First-principles data

## Hg2GeS4 (space group I-42m, no. 121)
r2SCAN meta-GGA results
isotropic average of the lattice thermal conductivity tensor at 300 K without isotopic disorder (phonon Boltzmann equation, r2SCAN meta-GGA): 0.58 W/m-K
fractional four-phonon contribution to the inverse lifetime of heat-carrying phonons at 300 K from Boltzmann transport theory at the r2SCAN level: 36 %

## hexagonal YGaO3 (space group P63cm, no. 185)
r2SCAN meta-GGA results
largest principal effective mass of holes: 5.77 mₑ
splitting between the top two valence bands at the VBM: 0.12 eV
minimum energy separation to the next conduction band for states near the CBM: 0.94 eV
minimum splitting between the top two valence bands near the VBM: 0.00 eV
splitting between the spin-up and spin-down conduction band minima: 0.00 eV
energy separation between the VBM and the opposite-spin valence band edge: 0.00 eV

## silver scandium selenide (AgScSe2) (space group R3m, no. 160)
r2SCAN meta-GGA results
formation energy: -1.3 eV per atom

## LaCuSn2 (space group Cmcm)
r2SCAN meta-GGA results
formation energy: -0.6 eV per atom

## Ho3InN (space group Pm-3m)
PBEsol, Reuss's bound at 300 K results
BR (300 K, PBEsol): 95.6 GPa

## barium copper gold telluride (BaCuAu2Te3) (space group P21/m, no. 11)
r2SCAN meta-GGA results
crystal density: 7.33 g cm⁻³
cohesive energy (E_coh): 3.32 eV per atom
density of states at the Fermi level: 0.088 per eV per atom

## ordered Ba0.75Sr0.25Sn0.75Si0.25 (space group Pmn21, no. 31)
r2SCAN meta-GGA results
volume per atom: 37 Å³/atom

## calcium zinc molybdenum nitride (Ca2ZnMoN4) (space group I-4, no. 82)
an independent-particle absorption spectrum (r2SCAN, shifted to HSE06's gap) results
birefringence (λ = 589 nm): 0.020
n(589 nm): 2.53
calculated absorption onset relative to the band gap: 0.33 eV